Crystal, Case, Method, Remark, Result
polar orthorhombic (Pca21) Hf₀.₅Zr₀.₅O₂ with Sn on 6.25% of the cation sites, "(001) film with εxx = εyy = 0% in the film plane, one Hf₁₅Zr₁₅Sn₂O₆₄ SQS supercell, all polar units switched together via the tetragonal phase", r2SCAN+rVV10, -, volume per cation at the transition state 33.61 Å³; theoretical band-gap energy (at the transition state) 4.60 eV
polar orthorhombic (Pca21) HfO2 with Ti on 6.25% of the cation sites, "(001) film at +1% biaxial strain, one quasi-random Hf30Ti2O64 cell, uniform polarization reversal with oxygen crossing the cation planes, through Pbcm", r2SCAN+rVV10, -, volume per cation at the transition state 32.36 Å³; theoretical band-gap energy (at the transition state) 3.38 eV
polar orthorhombic (Pca21) HfO2 with Ce on 12.5% of the cation sites, "clamped to the polar phase's (001) plane at +2% biaxial strain, in its own lowest orientation, one quasi-random Hf28Ce4O64 cell", r2SCAN+rVV10, -, "average volume per cation 34.88 Å³; average in-plane normal stress, (σ1 + σ2)/2, tension positive 5.9 GPa"
"ZrO₂ (polar orthorhombic, No. 29) doped with Si and Sn on 3.12% and 3.12% of the cation sites respectively", "zero external stress, one special quasi-random Zr₃₀SiSnO₆₄ cell, domain-wall-free switching with interchange of the spacer and polar layers", r2SCAN+rVV10, -, volume per cation at the transition state 34.05 Å³; theoretical band-gap energy (at the transition state) 4.37 eV
"Y:HfO₂ in the antipolar Pbca phase, 12.5 cation% Y, with compensating V_O on 3.12% of O sites", "epitaxially strained to the (001) plane of the polar phase at +2% biaxial strain, in its own lowest-energy orientation, single Hf₂₈Y₄O₆₂ SQS", r2SCAN+rVV10, -, "average volume per cation 34.35 Å³; average in-plane normal stress, (σ1 + σ2)/2, tension positive 5.9 GPa"
polar orthorhombic (Pca21) Hf₀.₅Zr₀.₅O₂ with Ba on 3.12% of the cation sites and compensating vacancies on 1.56% of the O sites, "(111) epitaxial film, biaxial strain of 0%, alloy modelled by one Zr₁₆Hf₁₅BaO₆₃ SQS, spatially uniform switching where the spacer layers turn polar and the polar layers turn into spacers", r2SCAN+rVV10, -, volume per cation at the transition state 33.98 Å³; theoretical band-gap energy (at the transition state) 4.35 eV
wurtzite Zn0.67Mg0.33O with Si on 2.08% of the cation sites and compensating vacancies on 2.08% of the cation sites, "stress-free, one quasi-random Zn30Mg16SiO48 cell, uniform polarization reversal through the layered hexagonal structure", r2SCAN+rVV10, -, volume per cation at the transition state 22.43 Å³; lattice parameter ratio c/a of the transition-state structure 1.329; theoretical band-gap energy (at the transition state) 1.73 eV
"Al- and H-doped o-HfO₂ (Pca2₁), Al on 3.12% of cation sites and H on 1.56% of anion sites", "0 GPa, one Hf₃₁AlO₆₃H quasirandom supercell, spatially uniform +P to −P switching, tetragonal pathway", r2SCAN+rVV10, the tetragonal structure is distorted, volume per cation at the transition state 33.20 Å³; theoretical band-gap energy (at the transition state) 5.01 eV